Formula; Space group; Case; Method; Remark; Formation energy [eV/atom]; measured
monoclinic Cr₅Te₈; -; -; PBEsol; -; -0.14; -
PtNiGe; I4̄m2; -; MACE-MPA-0 (machine-learned potential); doubtful: it relaxed to a cell whose proportions differ from the given one's by over 8%; -0.30; -
GeSiCSn; P3m1; -; PBEsol; -; 0.39; -
Al4PSb3; Pmm2; -; PBE+D3(BJ); -; -0.20; -
CaZnSnSe₄; Aem2; -; PBEsol; -; -0.80; -
Hf₂NbN₃; Immm; -; PBE; doubtful: it includes the strain energy of another functional's geometry; -1.67; -
phenacite-type Ge₃N₄; -; -; LDA; doubtful: it includes the strain energy of another functional's geometry; -0.43; Ge3N4 (phase not stated): formation enthalpy = -68.2 kJ/mol (298 K)
ZrS; P63/mmc; -; r2SCAN; -; -1.78; -
BaSrTi₂O₆; Fm3̄m; -; r2SCAN; -; -3.45; -
Hg2Zn3S4Se; Imm2; -; PET-MAD-S 1.6 (machine-learned potential); -; -0.67; -
ordered Mg₃Sb₁.₅As₀.₅; R3̄m; -; SCAN; -; -0.36; -
GaAlS₃; R3̄; -; PBEsol; -; -0.85; -
Y2In; P63/mmc; -; PBE; doubtful: it includes the strain energy of another functional's geometry; -0.39; -
Hf₂TiN₃; Immm; -; PBEsol; -; -1.96; -
Mg₂Ga₃AlO₈; R3̄m; -; PBEsol+D3(BJ); doubtful: it includes the strain energy of another functional's geometry; -2.47; -
Mg2LaNi; Cmcm; -; LDA; doubtful: it includes the strain energy of another functional's geometry; -0.23; -
IrCo₂NiAl₄; Pmmm; -; PBE; doubtful: it includes the strain energy of another functional's geometry; -0.65; -
Sb₂SeSI₂; Pmn2₁; -; PBE+D3(BJ); doubtful: it includes the strain energy of another functional's geometry; -0.49; -
ordered Sn₀.₅Si₀.₂₅Ge₀.₂₅; Imm2; -; r2SCAN; doubtful: it includes the strain energy of another functional's geometry; 0.12; -
GeBiSbTe₄; Cm; 2D slab, layer count 1; r2SCAN; doubtful: it includes the strain energy of another functional's geometry; -0.12; -
Zr2Hf4C5N; C2; -; MACE-MPA-0 (machine-learned potential); -; -1.15; -
Ga₂AlPAs₂; Pm; -; PBEsol; -; -0.39; -
K₃AuSi₃Ge; Pmn2₁; -; r2SCAN; -; -0.23; -
AlInGa4P4As2; Cm; -; LDA; doubtful: it includes the strain energy of another functional's geometry; -0.36; -